{"compound": "zinc sulphide(001) slab", "space_group": "P4_2/mnm", "system": "3.8 Å film", "method": "r²SCAN", "E_vac − E_VBM [eV]": 6.72, "measured": "ZnS (phase not stated): ionisation energy = 7.6 eV"}
{"compound": "rock-salt rubidium bromide(110) slab", "space_group": "Fm-3m", "system": "9.9 Å film", "method": "LDA", "E_vac − E_VBM [eV]": 5.66}
{"compound": "Al3GaTe2Se2", "system": "two-dimensional crystal", "method": "r²SCAN", "remark": "doubtful", "E_vac − E_VBM [eV]": 5.44}
{"compound": "Janus SnSSe", "space_group": "P3m1", "system": "two-dimensional crystal, 2 layers", "method": "r2SCAN+D3(BJ)", "remark": "doubtful", "E_vac − E_VBM [eV]": 6.18}